DFT results

formula; symmetry; case; method; volume [Å³ per atom]
orthorhombic Pb₂HfTiO₆; Pmm2, orthorhombic; -0.75% uniaxial strain along [010]; PBE; 13.9
monoclinic Cd₄S₂SeTe; Pm, monoclinic; at 2 GPa; r2SCAN; 27.7